Relaxed structures from a DFT study of Cu on In's site near the interface of amorphous HfO2 on amorphous In3GaZn2O8

They can include metastable forms and reference structures, such as a clean host or a free molecule. Learned potentials proposed many of the starting structures, and made any amorphous part.

A periodic cell (CuGa20Hf80In59O320Zn40, charge +2), relaxed in HSE06:
520
Lattice="11 11 0 -11 11 0 0 0 26.6804" pbc="T T T"
O -5.782 14.376 0.068
In 1.603 9.44 0.237
O 4.319 5.905 0.331
O 4.385 16.761 0.323
In 1.706 20.192 0.254
O 5.149 11.022 0.525
O -5.931 11.002 0.59
O -7.526 8.249 0.704
O 3.352 8.384 0.695
Ga 0.891 15.146 0.689
Ga 0.842 4.086 0.753
In -1.387 1.839 0.944
O -0.446 5.453 0.939
O -2.739 12.553 0.877
O -0.581 16.281 0.854
O 0.312 7.932 1.138
Zn 5.039 12.883 1.111
O 0.468 18.649 1.07
Zn -6.058 12.826 1.189
Cu -1.154 13.553 1.243
O -3.966 5.219 1.427
Zn -4.165 7.229 1.418
Zn 6.895 7.438 1.438
O -3.243 9.974 1.433
O -3.94 16.343 1.403
O -2.227 7.33 1.516
O 7.461 9.643 1.477
O -2.119 18.345 1.584
In -1.331 9.277 1.775
In -1.415 20.404 1.794
O 0.579 2.597 1.914
In 4.755 9.541 1.933
In -9.197 11.902 1.933
O 1.973 16.107 1.939
O 0.648 21.13 1.867
O 1.925 5.107 1.962
In -6.282 9.488 1.979
O 0.54 10.386 1.998
In 1.844 12.05 1.977
O 0.611 13.777 1.994
In 3.612 6.595 2.109
Zn -5.242 15.129 2.091
In 3.673 17.508 2.095
Zn 7.184 11.384 2.296
In -2.097 5.286 2.37
Ga 0.694 6.504 2.369
In -2.126 16.279 2.381
Zn -3.91 11.423 2.494
O 9.222 11.427 2.49
O -7.556 13.121 2.466
O 3.549 13.198 2.454
O 6.423 13.258 2.526
Zn 5.947 15.102 2.517
Ga 0.776 17.463 2.45
O -4.703 13.3 2.627
O 5.343 7.667 2.745
O -1.836 3.223 2.763
O -5.616 7.628 2.755
O -7.984 10.397 2.928
O 3.036 10.473 2.904
O -1.82 14.199 2.936
O 2.057 7.425 3.235
Zn 3.012 3.849 3.255
O 4.598 5.051 3.348
Zn 3.032 14.848 3.313
O 2.146 18.375 3.295
O 5.721 10.68 3.53
O 4.612 16.055 3.462
O -0.552 6.094 3.644
O -5.388 10.631 3.571
In 1.479 9.311 3.691
O -0.479 16.921 3.655
In 1.471 20.239 3.736
Zn 4.206 11.861 3.837
O -0.843 9.184 3.89
Zn -6.907 11.84 3.878
O -0.773 20.067 3.896
In 0.003 3.279 3.999
Zn 7.773 13.419 3.964
Zn -3.352 13.515 4.009
In 0.003 14.487 4.114
O -3.134 5.646 4.238
O 0.642 1.209 4.297
O -2.965 11.523 4.339
O -3.067 16.596 4.296
O 0.565 12.351 4.36
In 9.889 11.09 4.536
In 5.741 6.518 4.618
O 1.825 3.991 4.736
In -5.257 6.595 4.692
In -1.813 7.425 4.706
In -1.048 11.106 4.746
In -1.798 18.363 4.693
O 1.885 15.025 4.812
O -3.767 8.116 4.927
O 7.233 8.056 4.856
O 7.957 11.651 4.929
In 6.58 9.9 5.303
In -4.405 9.978 5.3
O 3.461 12.325 5.499
O -1.21 3.658 5.613
O 3.804 6.88 5.64
O -7.58 12.282 5.562
O 1.807 9.278 5.722
O 7.053 14.086 5.668
O 3.823 17.936 5.7
Ga -2.927 4.646 5.834
O -9.183 9.309 5.777
O -3.848 13.986 5.81
O -1.162 14.775 5.753
Ga -2.903 15.63 5.934
In 2.557 5.251 6.213
O 4.695 9.695 6.302
In -9.518 12.042 6.278
In 1.545 12.21 6.282
In 2.619 16.298 6.282
O -4.71 16.445 6.327
O -4.703 5.496 6.355
O -6.252 9.711 6.387
Ga 3.318 8.444 6.478
O 10.59 10.989 6.535
O -1.102 7.974 6.561
Ga -7.664 8.49 6.551
O -0.29 11.033 6.626
O -1.127 18.875 6.565
Ga 4.236 11.389 6.91
In 7.588 12.405 6.94
Zn -5.542 14.592 6.871
Zn 5.499 14.589 6.891
Ga -6.789 11.386 6.984
Zn 0.275 20.133 7.002
Zn 0.377 9.137 7.056
O -3.491 10.48 7.096
O 7.385 10.341 7.185
In -3.482 12.516 7.329
O -2.179 5.316 7.408
O 5.537 12.567 7.398
O 3.801 4.281 7.495
O 0.982 5.496 7.475
O -5.544 12.613 7.459
O 3.83 15.257 7.53
O 1.016 16.554 7.51
O -2.259 16.297 7.565
In -0.449 3.945 7.651
In -0.4 15.016 7.749
O 0.81 2.212 7.915
Ga -1.839 7.036 7.921
O 2.713 11.286 7.904
O -1.956 2.297 8.049
O -8.32 11.238 7.953
O 0.882 13.293 7.955
Ga -1.884 18.041 7.98
O -1.841 13.36 8.146
Zn -4.637 6.047 8.171
O 2.747 8.116 8.205
Zn -4.65 17.035 8.155
O 2.801 19.104 8.269
In -0.639 11.606 8.624
In 10.256 11.565 8.576
O -3.464 7.566 8.682
O 7.492 7.557 8.737
O -4.68 15.069 8.809
O 6.335 15.081 8.809
O 0.484 9.769 8.92
O 0.431 20.75 8.874
Zn 1.458 6.697 8.978
In -3.952 9.63 9.015
Zn 1.462 17.733 9.019
In 6.996 9.665 9.082
O -0.598 7.013 9.278
O -0.612 18.033 9.314
Zn 5.404 12.314 9.416
Zn -8.92 12.918 9.376
Zn 2.145 12.948 9.396
In 4.28 4.464 9.54
In 2.635 9.786 9.529
O -5.903 10.396 9.512
Zn -5.622 12.336 9.509
In -8.459 9.756 9.562
O 4.975 10.384 9.568
O -3.716 12.335 9.633
In 4.315 15.47 9.574
In -2.991 3.339 9.742
O 9.002 10.034 9.733
O -1.987 10.075 9.694
O 7.273 12.227 9.71
O -0.989 4.222 9.775
O -5.723 6.42 9.83
O 5.243 6.41 9.82
In -2.961 14.475 9.788
O -7.068 13.464 9.897
O 3.994 13.462 9.91
O -0.93 15.272 9.85
O 2.637 5.638 10.242
Ga -0.498 8.79 10.274
O 2.659 16.659 10.264
Ga -0.54 19.808 10.279
O -0.608 1.187 10.525
O -0.579 12.2 10.567
O 1.312 7.996 10.723
O 2.316 11.448 10.746
O 1.308 19.049 10.729
Ga -1.209 5.896 10.767
O -8.711 11.436 10.757
Ga -1.196 16.932 10.824
In -4 7.052 10.995
In 6.973 7.057 10.978
In 3.745 7.163 11.143
O -4.333 9.066 11.128
O 6.62 9.073 11.147
In 3.78 18.177 11.144
O 1.614 2.95 11.189
O -2.997 5.271 11.162
In -2.513 11.604 11.207
O 1.648 13.965 11.209
O -2.999 16.281 11.175
O -1.838 7.67 11.306
In 8.488 11.57 11.255
O -1.868 18.669 11.344
O 3.553 9.135 11.53
O -7.401 9.153 11.475
Ga -5.811 10.119 11.497
Ga 5.141 10.12 11.549
In -0.42 3.02 11.585
In -0.39 14.029 11.626
O -2.517 2.698 11.759
O -2.504 13.713 11.759
Zn -10.272 11.38 11.859
Zn 0.768 11.378 11.872
In -7.468 12.913 11.933
In 3.568 12.921 11.941
O 4.021 4.057 12.111
In 2.008 4.771 12.102
O -0.205 9.684 12.079
O -5.575 11.887 12.149
O 4.049 15.076 12.112
In 2.035 15.785 12.124
O -0.227 20.682 12.097
O -0.146 5.22 12.159
O 5.422 11.875 12.221
O -0.123 16.249 12.2
O 5.391 6.742 12.538
O -5.593 6.757 12.548
In 1.305 8.307 12.789
In 1.29 19.312 12.805
Zn -2.965 4.21 12.898
Zn -2.963 15.209 12.92
O -2.967 10.717 12.98
O 8.039 10.688 13.028
In -1.895 8.813 13.066
In -1.901 19.796 13.109
O -0.189 1.515 13.165
O 2.591 6.582 13.162
O -0.172 12.517 13.172
O 2.606 17.609 13.165
Ga 4.954 5.09 13.267
Ga 4.976 16.106 13.279
O -5.801 9.876 13.644
O -8.386 12.006 13.572
O 2.617 11.998 13.562
O 5.194 9.846 13.662
O -4.622 15.097 13.793
O 6.387 15.097 13.803
O 1.221 3.933 13.95
O -0.323 7.488 13.851
O -0.322 18.49 13.879
Zn 5.858 8.038 13.981
Zn -5.129 8.072 13.975
O 1.236 14.934 13.96
O 7.715 7.733 14.114
O -3.273 7.757 14.088
Hf -4.636 11.426 14.191
Hf 6.36 11.404 14.214
Zn -7.625 10.369 14.333
Zn 3.372 10.358 14.329
O -1.814 4.596 14.41
Hf -0.04 5.581 14.368
O -1.804 15.582 14.419
Hf -0.033 16.577 14.386
O 2.228 8.76 14.649
Hf 1.186 2.038 14.684
O -8.77 8.774 14.651
Zn -1.198 11.738 14.715
Zn 9.793 11.737 14.718
Hf 1.203 13.031 14.69
O 4.314 5.299 15.006
O 4.321 16.311 15.013
O -5.793 12.93 15.077
O 5.216 12.923 15.095
Hf 3.131 6.992 15.345
Hf 3.14 18.006 15.346
O -10.5 10.96 15.401
O 0.506 10.953 15.388
O -2.923 11.449 15.363
O 8.078 11.446 15.392
Zn -2.715 6.726 15.559
Zn -2.713 17.716 15.586
O -0.557 2.447 15.668
O -6.106 7.998 15.664
O 4.89 7.972 15.677
O -0.539 13.443 15.669
O 1.478 5.911 15.813
Hf -5.179 14.907 15.767
Hf 5.825 14.895 15.773
O 1.49 16.925 15.814
O -0.998 5.954 16.248
O -5.126 10.775 16.173
O 5.866 10.753 16.179
O -8.528 13.377 16.223
O 2.483 13.375 16.226
O -7.869 10.713 16.294
O 3.131 10.709 16.285
O -0.994 16.948 16.256
Hf -1.752 3.872 16.429
O -4.037 5.446 16.382
O -3.518 13.807 16.368
O 7.483 13.806 16.39
Hf -1.742 14.853 16.437
O -4.052 16.45 16.398
Hf -9.623 9.742 16.68
Hf 1.382 9.73 16.662
Hf -6.657 12.22 16.829
Hf 4.346 12.206 16.838
O -3.367 7.944 17.053
O 7.649 7.934 17.079
Hf -5.187 8.945 17.198
Hf 5.818 8.928 17.202
O 2.488 7.816 17.256
Hf -3.219 11.924 17.294
Hf 7.788 11.916 17.318
O -6.326 14.401 17.343
O 4.659 14.405 17.343
O 2.495 18.836 17.267
O -0.195 8.291 17.367
O -0.194 19.295 17.384
O 0.138 4.117 17.59
Hf 0.653 6.42 17.637
O -1.535 10.694 17.638
O 0.163 15.131 17.588
Hf 0.654 17.421 17.636
O 9.478 10.684 17.673
Hf 2.009 3.314 17.9
Hf 2.048 14.329 17.9
O -1.752 2.076 18.246
O -2.361 4.657 18.214
O -1.739 13.098 18.198
O -2.35 15.664 18.213
Hf -3.915 6.023 18.345
Hf -1.954 8.816 18.314
O -5.067 12.273 18.308
O 5.943 12.267 18.312
Hf -1.949 19.81 18.35
O -5.686 7.397 18.427
O 5.319 7.378 18.436
Hf -3.91 17.02 18.363
O -6.497 9.902 18.541
O 4.507 9.882 18.531
O -3.776 10.036 18.52
O 7.228 10.027 18.527
O -9.698 10.676 18.485
O 1.298 10.675 18.457
O 2.195 5.171 18.709
O -7.638 12.898 18.677
O 3.374 12.889 18.671
O 2.196 16.2 18.708
O 0.895 2.138 19.124
O 0.915 13.147 19.1
Hf -0.511 0.565 19.23
Hf -0.503 11.577 19.188
O 5.995 15.806 19.336
Hf -0.942 3.672 19.421
Hf 3.643 8.136 19.399
Hf -7.366 8.155 19.395
Hf -5.773 13.996 19.432
Hf 5.246 13.992 19.431
Hf -0.915 14.691 19.406
O -4.991 15.799 19.367
O -0.299 5.868 19.501
O -2.632 7.192 19.481
O -0.291 16.908 19.503
O -2.643 18.194 19.51
O 1.522 7.708 19.737
O 1.532 18.745 19.773
O -0.972 9.496 19.955
Hf -5.097 10.719 20.02
Hf 5.903 10.695 20.033
O -0.961 20.486 20.007
Hf -8.497 11.68 20.083
Hf 2.496 11.68 20.072
O -4.159 13.424 20.45
O 6.825 13.41 20.498
Hf 1.545 5.766 20.629
O -1.156 12.955 20.647
Hf 1.55 16.793 20.628
O -1.173 1.938 20.703
O -2.282 4.493 20.718
O 3.638 6.553 20.677
O 2.718 9.716 20.734
O -6.484 12.045 20.73
O 4.512 12.029 20.717
O -2.253 15.531 20.707
O 3.646 17.563 20.652
O -8.259 9.733 20.768
O -5.901 9.041 20.919
O 5.068 9.027 20.911
O 0.488 3.981 21.035
O -10.352 11.199 21.007
O 0.634 11.188 20.97
O 0.496 15.012 21.019
Hf -1.68 6.327 21.113
Hf 0.71 9.07 21.143
O 4.293 14.679 21.133
Hf -1.664 17.365 21.138
O -6.668 14.69 21.182
Hf 0.731 20.089 21.206
O 7.323 10.622 21.397
O -3.679 10.659 21.398
O -8.691 12.924 21.73
O 2.294 12.918 21.706
O 0.128 6.951 21.87
Hf -3.529 14.545 21.883
O 0.136 17.996 21.897
Hf 7.501 14.453 21.973
Hf 0.314 2.141 22.073
O -2.98 7.567 22.077
Hf 0.304 13.152 22.052
O -2.932 18.608 22.113
Hf 4.398 16.472 22.206
Hf 4.387 5.494 22.265
O -4.586 5.167 22.392
O -4.582 16.243 22.383
O 2.269 5.59 22.533
O 2.276 16.636 22.537
Hf -7.057 9.141 22.604
Hf 3.886 9.163 22.586
Hf -2.821 9.475 22.622
Hf 4.148 13.133 22.63
O -0.807 9.339 22.701
Hf 8.226 9.52 22.677
Hf -6.865 13.146 22.66
O 1.942 8.569 22.813
O 2 19.568 22.845
O -0.755 20.409 22.809
O -2.126 5.338 23.056
O 4.238 11.044 23.114
O -2.078 13.631 23.124
O -2.11 16.36 23.086
O -6.706 11.036 23.163
O -4.786 13.345 23.159
O 6.203 13.346 23.246
O -2.087 2.591 23.263
O -6.198 7.344 23.268
O 4.758 7.404 23.293
O 4.049 15.035 23.631
O 0.626 0.672 23.734
O 0.501 11.693 23.657
O -6.91 15.027 23.695
O 0.436 3.23 23.822
Hf -3.728 6.532 23.764
Hf 1.355 6.846 23.799
O 0.415 14.24 23.812
Hf -3.715 17.581 23.799
Hf 1.364 17.867 23.815
O -3.799 8.618 24.24
O -2.384 10.858 24.211
O 7.31 8.627 24.285
O 8.638 10.903 24.257
Hf -3.404 12.709 24.411
Hf -1.278 4.192 24.53
O 3.17 12.789 24.517
Hf -1.244 15.188 24.532
Hf -0.467 10.138 24.586
O -7.761 12.801 24.599
Hf 7.546 12.685 24.651
Hf -0.468 21.253 24.697
O -0.042 5.861 24.888
O -7.162 9.201 24.861
O 3.702 9.264 24.853
O 6.158 11.174 24.913
O -0.047 16.889 24.916
O -5.209 5.798 25.016
O 5.752 5.829 25.006
O 2.827 6.287 25.026
O -4.778 11.294 25.083
O 2.841 17.329 25.056
O 0.59 8.409 25.207
O 0.598 19.499 25.234
Hf 1.187 1.914 25.26
Hf -6.836 11.115 25.298
Hf 4.166 11.151 25.273
Hf 1.169 12.802 25.254
O -2.559 6.222 25.444
O -3 14.43 25.369
O -2.955 3.485 25.469
O -2.586 17.184 25.496
Hf -6.473 7.375 25.576
Hf 4.462 7.459 25.581
Hf 3.853 15.334 25.585
Hf 3.864 4.421 25.653
Hf -3.672 9.789 26.03
O -1.726 9.053 26.075
Hf 7.302 9.899 26.087
O 0.137 11.211 26.122
O -0.132 0.597 26.203
O -0.4 3.155 26.222
O -0.377 13.941 26.202
O 2.161 14.511 26.234
Zn -4.11 15.763 26.247
O -1.685 20.131 26.223
O 2.18 3.534 26.279
Zn -4.261 4.609 26.305
Hf -0.959 7.079 26.297
O -2.733 11.917 26.437
O 5.246 14.137 26.357
Hf -0.973 18.086 26.373
O -8.595 11.242 26.524
O 6.01 8.34 26.566
O 2.515 11.447 26.635
O 7.958 11.956 26.619
O -4.927 8.338 26.665
